First-principles data

## Zr2Pd8Si in Immm
r²SCAN results
unscreened Drude plasma frequency ħω_p: 2.91 eV
smallest eigenvalue of the unscreened plasma frequency tensor: 1.99 eV
solar absorptance of an opaque sample: 47 %
VLT (10 nm film): 18 %
width of the hyperbolic region: 0.00 eV
average interband dielectric loss factor ε″ over the 800–2500 nm band: 26

## ScNiPt4Ga2 in P4/mmm
r²SCAN results
remark: metallic, and in good metals electrons carry most of the heat
Pugh ratio (K/G): 3.15
longitudinal wave velocity: 4.40 km/s
speed of sound (transverse waves): 2.08 km/s
average sound velocity: 2.34 km/s
Debye temperature: 284 K
minimum lattice thermal conductivity κ_min: 0.79 W/m·K

## K3AgPb2O6 in C2/m
r²SCAN results
ΔE_hull: 5 meV/atom
cohesive energy (E_coh): 3.54 eV per atom
volumetric mass density: 6.52 g cm⁻³
DFT+SOC formation energy: -1.160 eV per atom

## Li4Sm3Ge4 in Immm
r²SCAN results
average net Bader charge per Li atom: 0.83 e
average net Bader charge per Sm atom: 1.44 e
average net Bader charge per Ge atom: -1.91 e

## MoO2IBr in Cc
r2SCAN+rVV10 shifted to the HSE06 gap results
n (E ∥ c, λ = 589 nm): 2.85
refractive index along a* (λ = 589 nm): 2.83
index of refraction for b-polarized light (589 nm): 2.85

## C14H4N2O8Pb2 in C2/c
r2SCAN+rVV10 results
number of electrons in occupied 2p states per O atom: 4.7
centre of gravity of the occupied O 2p states with respect to the top of the valence band: -3.04 eV
number of electrons in occupied 2p states per N atom: 3.5
centre of gravity of the occupied N 2p states with respect to the top of the valence band: -4.52 eV
number of electrons in occupied 1s states per H atom: 0.7
centre of gravity of the occupied H 1s states with respect to the top of the valence band: -6.00 eV

## CaTi3O7 in Pnma
r²SCAN results
bulk modulus under hydrostatic loading: 29.5 GPa

## Li2HoSbS4 in P2/m
r²SCAN results
conduction-band effective mass: 0.45 m₀